r²SCAN+rVV10 gives polar orthorhombic (Pca21) ZrO2 with Sc on 6.25% of the cation sites and compensating vacancies on 1.56% of the O sites ((001) film at 0% biaxial strain, one quasi-random Zr30Sc2O63 cell) an effective coordination number of Sc of 6.2, a mean bond length of Sc of 2.139 Å, an effective coordination number of Zr of 6.7, a mean bond length of Zr of 2.143 Å, an effective coordination number of O of 3.4 and a mean bond length of O of 2.142 Å.
r²SCAN+rVV10 predicts that Sc-doped tetragonal (P42/nmc) Hf0.5Zr0.5O2 with Sc on 6.25% of cation sites and compensating vacancies on 1.56% of O sites (clamped to the polar phase's (001) plane at -2% biaxial strain, in its own lowest orientation, one quasi-random Hf15Zr15Sc2O63 cell) has an effective coordination number of Sc of 6.7, a mean bond length of Sc of 2.149 Å, an effective coordination number of Hf of 6.8, a mean bond length of Hf of 2.129 Å, an effective coordination number of Zr of 7.0 and a mean bond length of Zr of 2.154 Å.
r²SCAN+rVV10 predicts that monoclinic P21/c HfO2 with 6.25% cation-site Sc doping and 1.56% of O sites vacant for charge compensation (clamped to the polar phase's (111) plane at -1% biaxial strain, in its own lowest orientation, one quasi-random Hf30Sc2O63 cell) (remark: the monoclinic phase is strongly distorted) has an effective coordination number of Sc of 5.6, a mean bond length of Sc of 2.097 Å, an effective coordination number of Hf of 6.3, a mean bond length of Hf of 2.112 Å, an effective coordination number of O of 3.3 and a mean bond length of O of 2.114 Å.